Computed values

1. tetragonal BaSr3Zr4O12 in P-42m, -0.5% biaxial strain in the (001) plane: PET-OMAD-S (machine-learned potential) mean atomic volume 13.8 Å^3/atom
2. InScN2 in P-3m1, P-3m1 order with 25% unlike pairs: hybrid DFT (HSE06) mean atomic volume 14.0 Å^3/atom
3. monoclinic MgAlInS2Te2 in C2: PET-MAD-S 1.6 (machine-learned potential) (remark: without LO-TO splitting) ω_max(Γ) 429 cm-1
4. MnCr2SiSe6 in R3: DFT (PBEsol) net magnetization 0.93 μB per atom
5. tetragonal CrRh6Au in P4/mmm: DFT (PBEsol) calculated energy gap 0.00 eV
6. wurtzite cadmium(II) oxide, started as Cmc21: SevenNet-l3i5 (machine-learned potential) modulus of rigidity (Hill average) 19.80 GPa, Young's modulus (Voigt–Reuss–Hill average) 55.66 GPa, elastic constant C11 131.9 GPa, elastic constant C12 91.86 GPa, elastic constant C13 83.40 GPa, elastic constant C33 113.0 GPa
7. hexagonal Ga2Br3I3 in P-6, at 3 GPa: rev-vdW-DF2 mean atomic volume 31.0 Å^3/atom
8. tetragonal LaRu2Zn2C in P4/mmm: HSE12 density of states within about 0.2 eV of the Fermi energy 0.338 states/eV per atom, modulus of rigidity (Hill average) 96.79 GPa, Young's modulus (Voigt–Reuss–Hill average) 240.9 GPa, elastic constant C11 355.5 GPa, elastic constant C12 106.7 GPa, elastic constant C13 74.01 GPa
9. MnAl2GeO6 in R3: hybrid DFT (HSE06) net magnetization 0.50 μB per atom
10. Ag3Sn in P63/mmc: AM05 (remark: doubtful: it includes the strain energy of another functional's geometry) heat of formation -0.04 eV/atom [observed: Ag3Sn (Pmmn): formation enthalpy = -16.8 kJ/mol (298 K)]
11. Ta7Pt in I4/mmm: MACE-MPA-0 (machine-learned potential) (remark: without LO-TO splitting) ω_max(Γ) 155 cm-1
12. trigonal MgLaCu2Sb2 in P-3m1: PET-OMat-S (machine-learned potential) mean atomic volume 21.6 Å^3/atom